Computed values

| Crystal | Symmetry | System | Functional | Remark | Result |
|---|---|---|---|---|---|
| Mo(110), with half a layer of O in threefold hollows (2×1) | - | O atom (bonded to S, and to Mo of the surface) of intact adsorbed MeSO3H, coverage 0.89 per nm² | RPBE ΔSCF on r2SCAN+rVV10 geometries | its lab check passed, but had no case like this; at best metastable, as a reacted form is lower | O 1s core-electron binding energy (CEBE) from E$_{F}$ on a scale anchored to one measured line 532.18 eV |
| α-quartz SiO2(0001) with 9.7 geminal silanols per nm² | - | reaction O-H* + HfCl4 → O-HfCl3* + HCl (first ligand exchange), 1.44 nm² cell | transition-state theory on r2SCAN+rVV10 | this method missed its lab check on barriers; a higher saddle may lie on the way; the products lie above the transition state | log10 of the reaction rate per free site in s⁻¹ from the gas at 1 Torr and 300 °C 4.4; log10 of the reaction rate per free site in s⁻¹ from the gas at 1 Torr and 400 °C 3.8; base-10 logarithm of the rate constant (s⁻¹) at 100 °C, with the adsorbed state as the initial state 3.9; base-10 logarithm of the rate constant (s⁻¹) at 200 °C, with the adsorbed state as the initial state 5.7; base-10 logarithm of the rate constant (s⁻¹) at 300 °C, with the adsorbed state as the initial state 6.9; base-10 logarithm of the rate constant (s⁻¹) at 400 °C, with the adsorbed state as the initial state 7.7 |
| a-SiO$_{2}$/a-InGaZnO$_{4}$ interface with a nearby oxygen vacancy | - | 6.4 Å into the amorphous InGaZnO4 from interface 1, at a site bonded to 1 Ga + 1 In + 1 Zn, Fermi level at the VBM of amorphous InGaZnO4, against O2 molecules | r²SCAN | one site in one model; not checked against measurements | E^f (q = +1) 2.57 eV; E^f (q = 0) 3.88 eV |
| rhombohedral zinc indium gallium oxide (ZnInGaO$_{4}$) | No. 160 | niobium dopant on an indium site, ordered model, charge +2, no free-carrier scattering, averaged over directions | PBEsol (partly with r2SCAN force constants) + T-matrix and Boltzmann transport | the same calculation in r2SCAN missed its lab check on dopants that give free carriers; the defect's scattering is probably a little low; the change in the bonds probably reaches beyond the atoms calculated; the real, disordered material conducts heat much less well | concentration of defects at which the phonon thermal conductivity at 300 K falls by 10% 3.6e+19 cm^-3; concentration of defects at which the phonon thermal conductivity at 300 K falls by 50% 9.5e+20 cm^-3 |
| amorphous oxide with a metal composition of In:Ga:Zn = 2:1:1 | - | O atom (bonded to 2 In, 1 Ga and 1 Zn; 3.47 Å from the defect) at an O vacancy (charge 0; the missing O was bonded to 2 In and 2 Zn; nearest metals Zn at 1.6 Å, In at 1.9 Å, In at 2.2 Å, Zn at 2.4 Å and In at 3.5 Å) | r²SCAN | not checked against measurements; a learned potential made the glass; with the core hole its sign may differ | initial-state O 1s core-level binding energy shift relative to the O average in the defect-free film 0.62 eV; O 1s binding energy shift in the initial-state approximation, relative to the same atom without the defect 0.23 eV |
| gas-phase reaction InH2F → InHF + H | - | - | a collision-limit estimate on ωB97M-V//PBE0-D3(BJ) | not checked against measurements | upper-limit estimate of log10(k$_{∞}$ / s⁻¹) at T = 200 °C -15.6; upper-limit estimate of log10(k$_{∞}$ / s⁻¹) at T = 300 °C -9.9; upper-limit estimate of log10(k$_{∞}$ / s⁻¹) at T = 400 °C -6.0 |
| C-substituted InP (F-43m, 1.56% C occupancy on the P site, 3.1×10²⁰ cm⁻³) | - | periodic array of neutral dopants, at the undoped r2SCAN+rVV10 lattice, no spin-orbit coupling | TASK on r2SCAN geometries | the same calculation in HSE06 missed its lab check | band-filling shift of the absorption edge for as many holes in the rigid bands of the dopant-free host 0.213 eV; optical mass m$_{opt}$ of the pristine host in the rigid-band approximation (RBA) at equivalent hole doping 0.487 mₑ; unscreened free-carrier plasma energy from rigid emptying of the undoped host's valence bands to the same hole concentration 0.932 eV |
| the reaction TiBr4(g) + 9/2 SiH2Cl2(g) → TiSi(s) + 3 SiHCl3(g) + 1/2 SiBr2(g) + 3/2 H2(g) + 3 HBr(g) | - | - | rev-vdW-DF2 | this method missed its lab check, putting depositions too far uphill | ΔE$_{el}$ for the reaction 2.92 eV; Gibbs free energy of reaction at 200 °C and 1 bar partial pressure of each gas 1.50 eV; Gibbs free energy of reaction at 300 °C and 1 bar partial pressure of each gas 1.24 eV; Gibbs free energy of reaction at 400 °C and 1 bar partial pressure of each gas 0.98 eV |
| surface-hydroxylated m-ZrO$_{2}$(-111) (4.5 OH_br/nm²) | - | surface Zr atom (bonded to 6 O, and to N of the adsorbate; 1.2 Å below the adsorbate-free surface's top heavy atom) beside the adsorbed product of the step (O)2Zr(NMe2)2* + H2O → (O)2Zr(NMe2)(OH)* + HNMe2 (earlier: Zr(NMe2)4 binds at O-H and loses NMe2 as HNMe2, then the grafted group loses NMe2 as HNMe2 to another O-H), coverage 0.75 per nm² | PBEsol ΔSCF on r2SCAN+rVV10 geometries | its lab check passed, but had no case like this; the product may have lower forms; less sure for a transition metal in a compound | Zr 3d5/2 chemical shift referenced to the substrate's own Zr 3d5/2 line 0.01 eV |
| clean Ru(0001) surface | - | reaction [CHO2]* + Ru(EtCp)2 → EtCp* + [CHO2]Ru(EtCp)* (Ru(EtCp)2 = bis(ethylcyclopentadienyl)ruthenium) at a full inhibitor layer of HCOOH (bound by HCOOH → CHO2* + ½ H2; 7.6 per nm²), 1.57 nm² cell | optB88-vdW//r2SCAN+rVV10 | not checked against measurements; from a constrained structure, not a true saddle; its electronic state is in doubt | energy of the transition state with respect to the separated reactants 4.05 eV; activation barrier from the adsorbed state 5.09 eV |
| Cl-terminated m-HfO$_{2}$(-111) (9.2 Cl nm⁻²) | - | reaction Hf* + 4 Cl* + CH3OH(g) → Hf vacancy + HfCl3(OCH3)(g) + HCl(g) at a top Hf atom (originally bonded to 4 O and 3 Cl), 1.31 nm² cell | r2SCAN+rVV10 | this method missed its lab check on which materials etch; includes the strain of a crowded layer; may include a rearrangement of the surface | overall reaction energy per atom removed 1.56 eV |
| Al(C$_{2}$H$_{5}$)$_{2}$F adsorbate on RuAl(100), Al-terminated | - | - | RPBE//rev-vdW-DF2 | the same calculation in rev-vdW-DF2 missed its lab check on binding energies | adsorption Gibbs free energy ΔG$_{ads}$(T, p) at T = 200 °C and p = 10 Pa, harmonic approximation 0.46 eV; adsorption Gibbs free energy ΔG$_{ads}$(T, p) at T = 300 °C and p = 10 Pa, harmonic approximation 0.76 eV; adsorption Gibbs free energy ΔG$_{ads}$(T, p) at T = 400 °C and p = 10 Pa, harmonic approximation 1.05 eV |
| aqueous conversion of [Sc(NO3)(H2O)5]²⁺ (pentagonal bipyramidal, singlet, ligand bound by 2 O) to [Sc(NO3)(H2O)6]²⁺ (dodecahedral, singlet, ligand bound by 2 O) | - | balanced by liquid water; ligand, in any protonation state: nitrate | ωB97M-V/SMD//B3LYP-D4 with 12 explicit outer waters and a learned potential's vibrations | not checked against measurements; unsure by about 10 kJ/mol; a species may have a lower form | change in standard Gibbs free energy at 25 °C 7.0 kJ mol⁻¹ |
| the Si vacancy on Si-terminated C49 TiSi2(010) | - | ideal cut, lowest-energy termination | PBEsol | the same calculation in r2SCAN missed its lab check on pure metals' adatoms; this ideal face wouldn't be stable in equilibrium | E$_{m}$ (∥ [100]) 0.48 eV; Q$_{∥}$ (E$_{f}$ + E$_{m}$) for diffusion parallel to [100], stoichiometric crystal at 300 °C 1.11 eV; migration energy E$_{m}$ for motion across [100] 0.60 eV; Q$_{⊥}$ (E$_{f}$ + E$_{m}$) for diffusion perpendicular to [100], stoichiometric crystal at 300 °C 1.23 eV; diffusion barrier across [100] measured from the lowest-energy metastable state on the pathway 0.60 eV |
| Cu(CH3C(O)CHC(CH2)O)(acac) adsorbed on Cu(111) | - | acac: acetylacetonate | rev-vdW-DF2 | - | intra-adsorbate Cu–C bond length 2.12 Å |
| cubic Rh | No. 225 | A-type step on the (111) surface, unreconstructed, one layer high, from the vicinal (112) surface with terraces 6.2 Å wide | r2SCAN+rVV10 on rescaled PBEsol geometries | such dipoles came out smaller than the few measured ones | step dipole moment per repeat unit (positive when it reduces the work function) 0.155 D |
| pristine (100) surface of TiN | - | reaction RuO4 → RuO3* + O* at a full inhibitor layer of butylamine (bound by BuNH2 → C4H10N* + ½ H2; 5.6 per nm²), 1.78 nm² cell | optB88-vdW//r2SCAN+rVV10 | not checked against measurements; an unconfirmed saddle; other bonds change too; the inhibitors move aside, over an unknown barrier | energy of the transition state with respect to the separated reactants -4.72 eV; ΔE$_{TS}$ = E$_{TS}$(with inhibitor) − E$_{TS}$(without inhibitor), best site on each surface 1.35 eV |
| alpha-Ge | - | substitutional yttrium impurity, net spin 0 μB at charge +1 and 1 μB at charge 0 | HISS | it has rearranged away from the named sites; one charge is never the lowest (negative U) | mass-weighted lattice relaxation ΔQ between the +1 and 0 charge states 1.63 amu^½ Å; largest atomic displacement between the +1 and 0 charge states 0.12 Å |
| rhombohedral GeTe | - | boron at an interstitial site | r2SCAN+rVV10 with HSE06 band edges | a lower state may be missing; spin-orbit coupling matters here, and is left out; a charge may not be stable; this method missed its lab check | (3−/2−) charge transition level above the VBM 0.43 eV; (3−/2−) charge transition level below the CBM 0.29 eV |
| N dopant on the O site at the 180° (010) domain wall in orthorhombic Pca2_1 Hf$_{0.5}$Zr$_{0.5}$O$_{2}$ | - | with the tetragonal pattern reversed and the polar layers in register, which is locally Pbca, cations ordered in planes that alternate along c, at +1% biaxial strain across the polar axis, charge -1, defect at (0.25, 0.25, 0.25) of the non-polar parent's cell, 4-fold O site, one defect per 53 Å² of wall | PBEsol on r2SCAN+rVV10 geometries | not checked against measurements; uncorrected for its images' field, which can attract the wall | binding energy of the defect to the domain wall, positive for attraction 0.021 eV; unsigned energy difference of the defect between the two domains 0.009 eV |
| α-Al$_{2}$O$_{3}$ | - | germanium at an interstitial site, in the lowest form on its migration path | r²SCAN | not checked against measurements | lowest principal value of the force dipole tensor at defect charge q = 0 (positive when it dilates the crystal) 46.0 eV; middle principal value of the elastic dipole tensor P$_{ij}$ at q = 0 (positive = expands the crystal) 46.0 eV; largest principal value of the elastic dipole tensor in charge state 0 (positive for lattice expansion) 54.6 eV |
| diamond cubic Si | Fd-3m | Ge on Si's site next to interstitial H, charge 0, spin 1/2, about C3v symmetry, nucleus: Si with 4 Si at 2.33 to 2.36 Å, 3.52 Å from the atom with the most spin, mean of 3 alike | HSE06 | this charge is never the stable one; probably depends on the cell's size; rough, as it's sensitive to the k-mesh; the isotropic part lacks core polarization | ²⁹Si principal hyperfine coupling constant (smallest in magnitude) -8.42 MHz; intermediate-magnitude principal value of the ²⁹Si hyperfine tensor -9.84 MHz; silicon-29 hyperfine interaction along the principal axis of strongest coupling -10.7 MHz |
| tetragonal Al-Hf compound Al$_{3}$Hf | No. 139 | Hf–vacancy pair on the Al sublattice, D022 structure | r²SCAN | not checked against measurements; its lowest form is Hf vacancy plus 2 × Hf on Al's site | migration volume in the basal plane 5.8 Å3; Vineyard prefactor of the jump rate, basal-plane hop 11 THz; magnitude of the imaginary frequency at the saddle point for basal-plane migration 4.0 THz |
| an extra In atom in organosilicate glass (SiCOH) with one methyl group to three Si | - | mean over cells' lowest sites | PBEsol on r2SCAN geometries | not checked against measurements; the glass is a bond-switching model; inside a band | (+/2+) charge transition level above the VBM -0.56 eV |
| carbon–iodine neutral-atom pair in isolation | - | lowest electronic state found, head-on collision, by centre-of-mass energy | scalar-relativistic ωB97M-V | not checked against measurements | distance of closest approach at 1000 eV 0.4372 Å; distance of closest approach at 3000 eV 0.2761 Å |
| buckled-dimer Si$_{0.5}$Ge$_{0.5}$(100)p(2×2) surface without adsorbates | - | Cl atom (bonded to Si of the surface) of reacted MoO2Cl2 (split into ClMoO2 (on Ge and Si) and Cl (on Si)), coverage 0.82 per nm² | r2SCAN ΔSCF on r2SCAN+rVV10 geometries | its lab check passed, but had no case like this; one random arrangement of the alloy; other products may be lower | chlorine 2p3/2 ionisation energy referred to the adsorbate-free surface's vacuum level after calibration against a single measured line 203.58 eV |
| H atom transfer from adsorbed CH$_{2}$N to the Si-terminated (112) surface of tetragonal WSi$_{2}$, leaving HCN* | - | - | rev-vdW-DF2 | not checked against measurements; the surface itself rearranges | energy change of the surface reaction, each species adsorbed on its own 0.19 eV |
| perovskite CaTiO3 with 1 Y for Ti and 1 F for O in 8 formula units | - | lowest arrangement found, stress-free, space group P1, pseudocubic axes a ≤ b ≤ c | LDA | not checked against measurements; includes local shifts around the defects | avg. Ti polar shift ∥ a 0.052 Å; average b-axis polar displacement of titanium atoms 0.046 Å; average c-axis polar displacement of titanium atoms 0.013 Å |
| tetragonal BaTiO3 | P4mm | H on O's site, on the 1b site with 2 Ti neighbours at a mean 2.05 Å | DD-RSH-CAM | the perfect host is probably unstable at 0 K; this method missed its lab check | (0/+) charge transition level above the VBM 3.30 eV; donor ionization energy (0/+) 1.06 eV |
| free-standing monolayer 2H-MoTe2 | - | - | HSE06 | such values missed their lab check | energy of the top of the valence band, referenced to the vacuum level -5.22 eV |
| gas-phase dissociation HfCl3(OSiMe3)⁻ → HfCl2(OSiMe3) + Cl⁻ | - | - | ωB97M-V//ωB97X-D3(BJ) | not checked against measurements | D(0 K) 2.46 eV |
| 3C-SiC | F-43m | Ag on C's site, charge +3, no free-carrier scattering, 1e20 defects/cm³ | HSE06 (partly with r2SCAN force constants) + T-matrix and Boltzmann transport | the same calculation in r2SCAN missed its lab check on dopants that give free carriers; the defect's scattering is probably a little low; from a small supercell, whose images affect the defect strongly | LTC at 300 K with the defect modelled solely by changes in interatomic force constants 249 W/m·K |